HSE06 + SOC predicts that Ba2TiSe3S (No. 71) has an intrinsic carrier concentration at 300 K of 1.6e+16 cm⁻³, an intrinsic carrier concentration at 600 K of 1.7e+18 cm⁻³ and an intrinsic carrier concentration at 900 K of 1.1e+19 cm⁻³. r²SCAN+U and HSE06 gives CeB4O6(OH)2Cl (No. 9) a 46 component of the elastic stiffness tensor in Voigt notation of -1.8 GPa. r²SCAN + SOC predicts that zinc gallium rhodium oxide (Zn3GaRhO6) (No. 160) (remark: The undoped crystal's own electrons and holes change the coefficient by 10 μV/K or more up to 10¹⁸ per cm³ at 600 K and up to 10¹⁹ at 900 K, and the second set's often at heavier doping and lower temperature too. Those values, of which some even have their sign reversed, hang on the gap, and on giving electrons and holes the same relaxation time. r2SCAN usually makes a gap too narrow. HSE06 gives these bands a gap of 2.30 eV; The holes are so heavy that they may hop rather than move in bands, which the calculation assumes) has a thermoelectric power of the undoped crystal at 600 K of -636 μV/K and a thermoelectric power of the undoped crystal at 900 K of -426 μV/K. r²SCAN+U predicts that calcium molybdenum oxide (Ca3Mo2O7) (No. 9) has a mean linear CTE at 300 K of 7.6 10⁻⁶/K, an average linear CTE (300–1000 K) of 8.9 10⁻⁶/K, a fully quasi-harmonic thermal expansion coefficient at 300 K of 7.8 10⁻⁶/K, a mode-averaged Grüneisen parameter ⟨γ⟩ at T = 300 K of 1.33, a (∂P/∂T)_V at 300 K of 3.4 MPa/K and a ZPE-induced relative change in equilibrium volume of 0.70 % of volume.